Calculated properties

Formula & Case & Method & net μ$_{spin}$ per cell [Bohr magnetons] & Highest spin moment of any atom [Bohr magnetons] \\
\hline
2H beta-GaSe & Ga-site Ti, site fraction 1/16 & rVV10 & 1 & 0.688 \\